When trigonal WTiSe4 (tungsten titanium selenide) (space group P-3m1, No. 164) is calculated with PBE+D3(BJ), the density of states N(E) averaged over approximately E_F ± 0.4 eV is 0.278 states/eV per atom.
We ran PBEsol on NbSb2 (space group C2/m) and found that its density of states N(E) averaged over approximately E_F ± 0.4 eV is 0.252 states/eV per atom.
We ran r²SCAN on tetragonal Co2Pt3Si10 (cobalt platinum silicide) (space group I4/mmm, No. 139) (under an applied pressure of 6 GPa) and found that its density of states N(E) averaged over approximately E_F ± 0.4 eV is 0.155 states/eV per atom.
When cubic Li-Ag-Bi compound Li2AgBi (space group Fm-3m, No. 225) is calculated with PBE, the density of states N(E) averaged over approximately E_F ± 0.4 eV is 0.232 states/eV per atom.